Compound & Space group & System & Method & Remark & Energy of substitution [eV] \\
\hline
N3Sc2Y & P-3m1 & Ge substituting for N (Ge_N) (next to 3 Sc and 3 Y), 1 of 12 replaced & vdW-DF & doubtful: it includes the strain energy of another functional's geometry & 6.9 \\
ordered Mg0.625Zn0.375O & P-1 & Al substituting for Zn (Al_Zn) (site 2 of 2), 1 of 6 replaced & MACE-MPA-0 (machine-learned potential) & - & -1.8 \\